DFT results

formula & symmetry & system & functional & remark & surface energy [J/m²] \\
\hline
GaNSc$_3$(100) slab & Pm-3m & - & r²SCAN+rVV10 & - & 1.7 \\
GeHfPd(001) slab & Pnma & - & r2SCAN & - & 1.9 \\
Al$_{16}$Pd$_7$Sc$_6$(311) slab & Fm-3m & - & r²SCAN+rVV10 & - & 1.8 \\
CdZnTe2 & I-42d & (100) surface & r2SCAN & - & 0.4 \\
KAg2Te2 & P21/m & (11-2) surface & r²SCAN+rVV10 & - & 0.4 \\
AlAsGaP(001) slab & I2$_1$2$_1$2$_1$ & - & r²SCAN+rVV10 & - & 1.2 \\
AsCu$_2$O$_7$V(010) slab & Cm & - & r²SCAN+U+rVV10 & - & 1.0 \\
ClIPt(11-23) slab & R-3m & - & r²SCAN+rVV10 & - & 0.1 \\
FeY(0001) slab & R-3m & - & r²SCAN+rVV10 & - & 0.7 \\
Al$_3$Hf$_2$Zn(11-23) slab & R-3m & - & r2SCAN & - & 1.9 \\
Bi$_3$S$_6$Sn(130) slab & Cmc2$_1$ & - & r²SCAN+rVV10 & - & 0.4 \\
Ga$_7$La$_3$Pd$_4$(20-1) slab & C2/m & - & r²SCAN+rVV10 & - & 1.3 \\
β-O$_4$Tl$_3$V(101) slab & - & - & r2SCAN & - & 0.3 \\
orthorhombic O$_{12}$Sc$_2$W$_3$(011) slab & - & - & r2SCAN & perhaps lowered by a distortion & 0.6 \\
B$_4$Ta$_2$V(017) slab & Immm & - & r2SCAN & - & 3.2 \\
N$_2$OTiZn$_2$(100) slab & Cmc2$_1$ & - & r²SCAN+rVV10 & - & 1.4 \\
Y4PtS2 & Cmcm & (023) surface & r2SCAN & - & 1.0 \\
S$_2$SbSc$_4$(131) slab & Cmcm & - & r2SCAN & - & 1.0 \\
hexagonal Ga$_3$Pu(10-10) slab & - & - & r2SCAN & - & 1.2 \\
CaCu$_4$Sn$_2$(110) slab & I4/mcm & - & r2SCAN & - & 1.0 \\
SiV$_3$(110) slab & P4$_2$/n & - & r2SCAN & - & 2.2 \\
RuO4 & P-43n & (110) surface & r2SCAN & - & 0.1 \\
AlAuZn(211) slab & F-43m & - & r2SCAN & perhaps lowered by a distortion & 1.0 \\
Cs$_{12}$F$_{28}$Ir$_3$Rh(10-1) slab & Immm & - & r2SCAN & - & 0.2 \\